DFT results

Interstitial C in diamond cubic Si (space group Fd-3m) (charge -1, spin 1/2, about Cs symmetry, nucleus: Si with 1 C at 1.81 Å and 3 Si at 2.32 to 2.44 Å, 2.71 Å from the atom with the most spin) was studied in PBEsol on HSE06 geometries, where its ∫(ρ↑ − ρ↓) dV over the atom's Voronoi cell equals 0.019 electrons.
Hafnium-site germanium in HZO (space group #7) (polar orthorhombic phase, Hf and Zr in alternate (001) planes, charge -1, spin 1/2, about C1 symmetry, nucleus: Ge with 3 O at 1.85 to 1.93 Å, part of the defect and with the most spin) was studied in r²SCAN on HSE06 geometries (remark: this charge is never the stable one), where its ∫(ρ↑ − ρ↓) dV over the atom's Voronoi cell equals 0.461 electrons.
Iron in an interstitial position in 4H-silicon carbide (space group #186) (4H polytype, charge +1, spin 3/2, about C3v symmetry, nucleus: Si with 4 C at 1.81 to 2.01 Å and 1 Fe at 2.15 Å, 2.15 Å from the atom with the most spin, mean of 3 alike) was studied in HSE06 hybrid DFT, where its ∫(ρ↑ − ρ↓) dV over the atom's Voronoi cell equals 0.009 electrons, its s-orbital spin population in the atom's PAW sphere equals -0.003 electrons, its site-projected net spin of p character (PAW sphere) equals 0.008 electrons and its d contribution to the site's PAW-sphere spin magnetisation equals -0.004 electrons.
Silicon-site boron neighboring nitrogen-site carbon in β-silicon nitride (charge +1, spin 1/2, on the N site with 3 Si at a mean 1.73 Å, about C1 symmetry, nucleus: Si with 4 N at 1.70 to 1.91 Å, 2.71 Å from the atom with the most spin) was studied in r²SCAN on HSE06 geometries, where its ∫(ρ↑ − ρ↓) dV over the atom's Voronoi cell equals 0.011 electrons.
Within r²SCAN on HSE06 geometries, Sc on Hf's site in monoclinic HfO2 (space group P21/c) (charge 0, spin 1/2, about C1 symmetry, nucleus: O with 3 Hf at 2.04 to 2.19 Å, 2.7 Å from the atom with the most spin) (remark: a lower, rearranged state exists) is found to have a ∫(ρ↑ − ρ↓) dV over the atom's Voronoi cell of 0.072 electrons.
Silicon-site arsenic neighboring oxygen-site nitrogen in low quartz (silica) (charge -1, spin 1/2, about C1 symmetry, nucleus: Si with 4 O at 1.61 to 1.62 Å, 3.14 Å from the atom with the most spin) was studied in r²SCAN on HSE06 geometries (remark: this charge is never the stable one), where its ∫(ρ↑ − ρ↓) dV over the atom's Voronoi cell equals 0.006 electrons.
Within PBEsol on HSE06 geometries, zirconium-site titanium in monoclinic zirconia (charge +2, spin 1, about C1 symmetry, nucleus: Ti with 7 O at 1.89 to 2.17 Å, part of the defect, 2.11 Å from the atom with the most spin) (remark: a lower, rearranged state exists) is found to have a ∫(ρ↑ − ρ↓) dV over the atom's Voronoi cell of -0.046 electrons.
A vacant germanium site neighboring a vacant oxygen site in rutile germanium dioxide (space group #136) (charge -1, spin 1/2, about Cs symmetry, nucleus: O with 2 Ge at 1.78 Å, 2.78 Å from the atom with the most spin, mean of 2 alike) was studied in r²SCAN on HSE06 geometries, where its ∫(ρ↑ − ρ↓) dV over the atom's Voronoi cell equals 0.040 electrons.
A vacant germanium site neighboring a vacant silicon site in zinc-blende SiGe (space group #216) (an ordered alloy, charge -1, spin 1/2, about C1 symmetry, nucleus: Si with 3 Ge at 2.47 to 2.61 Å and 2 Si at 2.78 to 2.82 Å, 4.41 Å from the atom with the most spin) was studied in HSE06 hybrid DFT (remark: the ground state is unsure; sensitive to the k-mesh), where its ∫(ρ↑ − ρ↓) dV over the atom's Voronoi cell equals 0.012 electrons, its s-orbital spin population in the atom's PAW sphere equals 0.005 electrons and its site-projected net spin of p character (PAW sphere) equals 0.001 electrons.
A nitrogen-on-oxygen antisite neighboring a vacant oxygen site in sinoite (disilicon dinitride oxide) (charge +2, spin 1/2, about Cs symmetry, nucleus: Si with 4 N at 1.68 to 1.75 Å, 1.68 Å from the atom with the most spin, mean of 2 alike) was studied in PBEsol on HSE06 geometries, where its ∫(ρ↑ − ρ↓) dV over the atom's Voronoi cell equals 0.001 electrons.
Gallium-site chromium in IGZO (space group #10) (Ga and Zn ordered in rows, charge 0, spin 3/2, about Cs symmetry, nucleus: Cr with 5 O at 1.90 to 2.04 Å, part of the defect and with the most spin) was studied in HSE06 hybrid DFT, where its ∫(ρ↑ − ρ↓) dV over the atom's Voronoi cell equals 2.818 electrons, its s-orbital spin population in the atom's PAW sphere equals 0.023 electrons, its site-projected net spin of p character (PAW sphere) equals 0.029 electrons and its d contribution to the site's PAW-sphere spin magnetisation equals 2.768 electrons.